compound	symmetry	case	functional	remark	result
Pb3STeSe	C2/m, No. 12	+2.4% equibiaxial strain in (100), other strain components zero	LDA	doubtful	orientationally averaged effective hole mass (harmonic average) 0.171 m_0
Al2LuLaO6	P4/mmm, No. 123	pressure: 3 GPa	HSE06	-	theoretical bandgap energy 4.72 eV
Au3Nb4	P6/mmm, No. 191	-	GGA-PBEsol	without LO-TO splitting	ω_max(Γ) 269 cm^-1
ScV2	P6/mmm	-	HSE06	-	DOS within ~0.2 eV of EF 0.548 states/eV per atom; ⟨vF⟩ 4.386 10⁵ m/s